{"compound": "MnP-type ZrTe (010) surface", "system": "9.3 Å thin film", "method": "DFT (PBE)", "calculated band gap [eV]": 0.00}
{"compound": "In2PAs", "space_group": "I-42d", "system": "(110) surface, 8.6 Å film", "method": "PET-OMat-S+D3(BJ) (machine-learned potential)", "surface energy [J/m²]": 0.71}
{"compound": "NiAs-type SnCu", "system": "O_i⁰ defect, 32-atom simulation cell, Cu-rich chemical potentials", "method": "DFT (r2SCAN)", "remark": "doubtful: it includes the strain energy of another functional's geometry", "defect formation energy [eV]": -0.36}
{"compound": "B4P3N", "space_group": "P-43m", "method": "PET-OMAD-S (machine-learned potential)", "energy of formation [eV per atom]": -0.35}